Crystal; Symmetry; Case; Functional; αL(300 K) from MD with a DFT-corrected MLIP [×10⁻⁶ K⁻¹]
LaYSi2O7; C2; temperature: 1200; PET-MAD corrected by r2SCAN, by classical dynamics at 300 K; 4.3
B2O3; Pc; temperature: 1200; PET-MAD corrected by r2SCAN, by classical dynamics at 300 K; 13.3
cubic perovskite RbPaO3; -; temperature: 1200; PET-MAD corrected by r2SCAN, by classical dynamics at 300 K; 6.2